DFT results

Crystal; System; Theory; Remark; Binding energy (positive if bound) relative to interstitial H 0.5 Å into the h-BN (Fermi level at the CBM of monolayer MoS2) [eV]
(V_S + H) complex near the h-BN/monolayer-MoS2 interface; 1.5 Å from interface 1 in monolayer MoS2; r²SCAN+rVV10; "one site in one model; includes a wider rearrangement of the stack; a broken-symmetry spin state; not checked against measurements"; 1.82